PBE run on VMoC2 in R-3m finished: density of states within about 0.2 eV of the Fermi level = 0.549 states/eV per atom, mean Fermi velocity = 5.254 10⁵ m/s